## Sn<sub>4</sub>Pt (Ccce, orthorhombic), (001) surface plane, 6.5 Å thick
PET-OMat-S (machine-learned potential) results
surface energy γ: 0.54 J/m2